Computed values

* Mg2CdSe3 (Cc), As(Se) center (site 2 of 3), site fraction 1/18: r²SCAN total spin moment per cell 1 μ_B, largest local spin magnetic moment μ_spin 0.421 μ_B
* tetragonal SiS2 (I-42d), Cr(Si) center, site fraction 1/8: r²SCAN (remark: doubtful) ΔE_sub 2.0 eV
* Sc8P3S4O (R-3m), Te(S) center (site 1 of 2), site fraction 1/8: PET-OMat-S (machine-learned potential) ΔE_sub 1.5 eV
* TaNbGe (Pnma): PBEsol DOS near E_F (about ±0.4 eV) 0.396 states/eV per atom
* Ni5Sn7 (I4mm), Bi(Sn) center (site 3 of 3), site fraction 1/21: LDA (remark: doubtful: it includes the strain energy of another functional's geometry) ΔE_sub 0.8 eV
* InGa3Al2N6 (C2): PBEsol calculated smallest direct gap 1.808 eV
* WTi2O6 (10-10) surface (P-31m), 17.2-Å-thick slab: PBEsol magnetic moment 0.1 Bohr magnetons per atom
* MgCd2S2Se (100) surface (Imm2), 6.2-Å-thick slab: HISS calculated electronic band gap 3.4 eV
* Ba6Au3AsP2 (Immm): r²SCAN (remark: doubtful) direction-averaged hole mass m_h (harmonic mean) 0.258 m_0
* Mo2IrNiGe2 (001) surface (P-4m2), 12.6-Å-thick slab: PBEsol DOS near E_F (about ±0.2 eV) 0.892 states/eV per atom, electron spin polarization in an energy window around E_F 10.18 %, largest local spin magnetic moment μ_spin 0.680 μ_B
* hexagonal MgB2, S(B) center, site fraction 1/48: r²SCAN length of lattice vector a 3.081 angstrom, c 3.527 angstrom, mean dopant–neighbour distance over the 3 closest atoms 1.947 angstrom, atomic volume change ΔΩ/Ω_0 1.305 %
* ScAgTe2 (R3m), (11-20) surface, 6.3 Å film: r²SCAN electron affinity χ 4.3 eV
* ZrS2Br2, S(Br)⁰ center in a sheet, simulation box of 30 atoms: HSE06 calculated width of the largest electronic gap close to E_F 1.252 eV, calculated energy gap between occupied and unoccupied states 1.182 eV, total spin moment per cell 1 μ_B, largest local spin magnetic moment μ_spin 0.183 μ_B
* Cu2Al2STe3 (C2): MACE-MPA-0 (machine-learned potential) compression modulus 54 GPa
* Cu4TiGeSe6 (Cm): r²SCAN formation enthalpy -0.5 eV/atom
* Hf4ZnGaN2 (P-6m2), Va(Zn)⁰ center, simulation box of 32 atoms: r²SCAN DOS near E_F (about ±0.4 eV) 0.372 states/eV per atom